DFT results

TiHfSiGe [P1, triclinic], neutral antisite Ti on the Ge sublattice (next to 4 Hf, 2 Si and 3 Ti), 32 atoms per supercell
functional: GGA-PBE
density of states within about 0.4 eV of the Fermi level: 0.492 states/eV per atom

TaSi5C6 [P3m1], P substituting for C (site 3 of 6), 1 in 24
functional: GFN1-xTB (tight binding)
density of states within about 0.4 eV of the Fermi level: 0.195 states/eV per atom

WTaS2Se2 [P3m1, trigonal], Bi at the Se position (next to 3 W), on 1 of 8 sublattice sites
functional: r2SCAN+D3(BJ)+SOC
remark: doubtful
density of states within about 0.4 eV of the Fermi level: 0.467 states/eV per atom

MoW3Si8 [P2/m, monoclinic], As at the Si position (site 4 of 4), on 1 of 16 sublattice sites
functional: GGA-PBEsol
density of states within about 0.4 eV of the Fermi level: 0.176 states/eV per atom

Ni6CuAu5 [Pmm2]
functional: GGA-PBEsol
density of states within about 0.4 eV of the Fermi level: 1.030 states/eV per atom
largest spin moment on one atom: 0.326 μB

AgCuIn4 [I422], Mg substituting for Ag, 1 in 4
functional: GGA-PBE
density of states within about 0.4 eV of the Fermi level: 0.384 states/eV per atom

SnAuY [P63mc, hexagonal], neutral antisite Y on the Au sublattice, 36 atoms per supercell
functional: WC
density of states within about 0.4 eV of the Fermi level: 0.311 states/eV per atom

TaW3Se8 [P-6m2], P substituting for Se (site 2 of 4), 12.5% P
functional: SCAN
remark: doubtful
density of states within about 0.4 eV of the Fermi level: 0.363 states/eV per atom

Al2Ta3Zr3C4 [P-3m1, trigonal], neutral Ta vacancy (6-fold site), 36 atoms per supercell
functional: GGA-PBE
density of states within about 0.4 eV of the Fermi level: 0.379 states/eV per atom

Ge2SiC [P3m1, trigonal], Al at the Si position (next to 4 C), on 1 of 8 sublattice sites
functional: GFN1-xTB (tight binding)
density of states within about 0.4 eV of the Fermi level: 0.110 states/eV per atom

NbHfO4 [P-4m2, tetragonal], Bi at the Hf position, on 1 of 4 sublattice sites
functional: GGA-PBEsol
remark: doubtful
density of states within about 0.4 eV of the Fermi level: 0.204 states/eV per atom

MoHf2SiC4 [P3m1, trigonal]
functional: DFT-LDA
density of states within about 0.4 eV of the Fermi level: 0.526 states/eV per atom